Simulation summary

With PBEsol, we obtain for trigonal V₂HfCN₂ in P3m1 a ΔEf of -1.1 eV atom⁻¹.
Calculations on cubic Rb3Bi in Fm-3m (+1.5% uniaxial strain along [111]) with SCAN yield a computed bandgap energy of 0.4 eV.